When Li₂CaBr₄ (C2/m) is calculated with LAK (remark: doubtful), the hole mass (harmonic mean over directions) is 1.223 m_e. When TiSn₃S₄Se₄ (Pm) is calculated with HISS, the calculated widest gap near the Fermi level is 0.504 eV and the calculated gap between filled and empty levels is 0.504 eV. When Ti₃Pt₂NiSi₃ (Imm2) is calculated with DFT-PBEsol, the volume is 15.8 Å³ per atom. We ran DFT-HSE06 on the (110) surface of MgSc5Ir4 (P4/mmm) (6.6 Å film) and found that its work function is 3.95 eV.